Calculated properties

Crystal & System & Theory & Length of the reacting Ir–C bond in the first reactant [angstrom] & Mayer bond order (MBO) of the reactive Ir–C bond in the first reactant & Hirshfeld stockholder charge of the first reactant's iridium atom [e] & Bond distance d(H–I) (reactant 2, reacting bond) [angstrom] & MBO(H–I) for the reacting bond in the second reactant \\
\hline
gas-phase protolysis Ir(cod)Cp + HI → Ir(cod)I + CpH & cod: 1,5-cyclooctadiene & ωB97X-D3(BJ) & 2.19 & 1.99 & 0.19 & 1.61 & 0.99 \\